V₄C₂As₃P (Pm) | BEEF-vdW (remark: doubtful: the cell and its end members may not have kept one structure) | mixing enthalpy with respect to R3̄m V₂CAs₂ and R3̄m V₂CP₂ 23.35 meV atom⁻¹